PbBiOsO6 (P-31c)
functional: r2SCAN
V/N: 15.0 Å³/atom

C11H5F4NO (P-1)
functional: r²SCAN+rVV10
bulk modulus: 16 GPa